r2SCAN meta-GGA run on Ba4SrAl6 in P-6m2 finished: lightness in the CIE L*a*b* color space = 75, a* = 2, color parameter b* = 2, CIELAB chroma = 3
r2SCAN meta-GGA run on Ti6Ru5Ga in Immm finished: lightness in the CIE L*a*b* color space = 80, a* = 0.00, color parameter b* = -1, CIELAB chroma = 1
r2SCAN+rVV10 run on SrLa2YSe4 in P2/m finished: lightness in the CIE L*a*b* color space = 54, a* = 2, color parameter b* = 36, CIELAB chroma = 36
r2SCAN meta-GGA run on Ti2Pd9Al in P4/mmm finished: lightness in the CIE L*a*b* color space = 85, a* = 1, color parameter b* = 3, CIELAB chroma = 3
r2SCAN meta-GGA run on SrZnGe in P63/mmc finished: lightness in the CIE L*a*b* color space = 76, a* = -5, color parameter b* = 16, CIELAB chroma = 17
r2SCAN meta-GGA run on A15 Zr3Au finished: lightness in the CIE L*a*b* color space = 86, a* = -1, color parameter b* = 7, CIELAB chroma = 7
r2SCAN meta-GGA run on MgHfPd2Ga2 in P-3m1 finished: lightness in the CIE L*a*b* color space = 73, a* = 9, color parameter b* = -1, CIELAB chroma = 9
r2SCAN meta-GGA run on Pd6Sb2Se in P-62m finished: lightness in the CIE L*a*b* color space = 79, a* = -4, color parameter b* = 12, CIELAB chroma = 12
r2SCAN meta-GGA run on TaRu6Ga5 in Cmmm finished: lightness in the CIE L*a*b* color space = 71, a* = -4, color parameter b* = -4, CIELAB chroma = 6
r2SCAN meta-GGA run on Cu6ZnGa2 in C2/m finished: lightness in the CIE L*a*b* color space = 84, a* = 1, color parameter b* = 5, CIELAB chroma = 6
r2SCAN meta-GGA run on Sc2AgAl in P4/mmm finished: lightness in the CIE L*a*b* color space = 79, a* = 3, color parameter b* = 6, CIELAB chroma = 7
r2SCAN+rVV10 run on BaCu2Sb3 in I4/mmm finished: lightness in the CIE L*a*b* color space = 77, a* = -3, color parameter b* = 7, CIELAB chroma = 8
r2SCAN meta-GGA run on Hf2Ni2Cu in Immm finished: lightness in the CIE L*a*b* color space = 78, a* = 3, color parameter b* = 0.00, CIELAB chroma = 3
r2SCAN+rVV10 run on Sn4S5 in I4/m finished: lightness in the CIE L*a*b* color space = 69, a* = -5, color parameter b* = -8, CIELAB chroma = 9
r2SCAN+rVV10 run on Ba3La3MgSe8 in R-3m finished: lightness in the CIE L*a*b* color space = 47, a* = 0.00, color parameter b* = -9, CIELAB chroma = 9
r2SCAN meta-GGA run on La3Sn2Ge2 in Immm finished: lightness in the CIE L*a*b* color space = 72, a* = -1, color parameter b* = -4, CIELAB chroma = 4
r2SCAN meta-GGA run on Ta6O in C2/m finished: lightness in the CIE L*a*b* color space = 79, a* = 0.00, color parameter b* = 5, CIELAB chroma = 5
r2SCAN meta-GGA run on AuAlBi in P4/nmm finished: lightness in the CIE L*a*b* color space = 85, a* = 4, color parameter b* = -2, CIELAB chroma = 5
r2SCAN meta-GGA run on Sr2IrPd3Sb4 in P-4m2 finished: lightness in the CIE L*a*b* color space = 72, a* = 8, color parameter b* = 13, CIELAB chroma = 15
r2SCAN meta-GGA run on CaMg5Sn6 in C2/m finished: lightness in the CIE L*a*b* color space = 84, a* = 2, color parameter b* = -4, CIELAB chroma = 4
r2SCAN meta-GGA run on Ni4Cu3Ga2 in P-3m1 finished: lightness in the CIE L*a*b* color space = 80, a* = 1, color parameter b* = 8, CIELAB chroma = 8
r2SCAN meta-GGA run on TiPd6Cu5 in Cmmm finished: lightness in the CIE L*a*b* color space = 85, a* = -2, color parameter b* = 2, CIELAB chroma = 3
r2SCAN meta-GGA run on Ir2CrAl in P4/mmm finished: lightness in the CIE L*a*b* color space = 78, a* = 4, color parameter b* = -4, CIELAB chroma = 5
r2SCAN meta-GGA run on Mo6RuGa in Pm-3 finished: lightness in the CIE L*a*b* color space = 86, a* = -2, color parameter b* = 2, CIELAB chroma = 3
r2SCAN+rVV10 run on La4SbAsTe2 in P2/m finished: lightness in the CIE L*a*b* color space = 61, a* = -3, color parameter b* = -2, CIELAB chroma = 4
r2SCAN meta-GGA run on Zr3Rh2Cu in Cmmm finished: lightness in the CIE L*a*b* color space = 76, a* = 7, color parameter b* = 19, CIELAB chroma = 20
r2SCAN meta-GGA run on Ag5Au2Ga2 in C2/m finished: lightness in the CIE L*a*b* color space = 90, a* = -2, color parameter b* = 10, CIELAB chroma = 11
r2SCAN meta-GGA run on La5Al2 in Ibam finished: lightness in the CIE L*a*b* color space = 85, a* = -2, color parameter b* = 2, CIELAB chroma = 2
r2SCAN meta-GGA run on Ce6Mg23C in Fm-3m finished: lightness in the CIE L*a*b* color space = 83, a* = 3, color parameter b* = -3, CIELAB chroma = 4
r2SCAN meta-GGA run on RhIr2Zn3Ga3 in P-62m finished: lightness in the CIE L*a*b* color space = 76, a* = 3, color parameter b* = 0.00, CIELAB chroma = 3
r2SCAN meta-GGA run on ordered Hf0.75Zr0.25Pd3 in P4/mmm finished: lightness in the CIE L*a*b* color space = 82, a* = -2, color parameter b* = -4, CIELAB chroma = 4
r2SCAN meta-GGA run on Mg3Ag4In2Ga2 in P-3m1 finished: lightness in the CIE L*a*b* color space = 87, a* = -1, color parameter b* = -1, CIELAB chroma = 2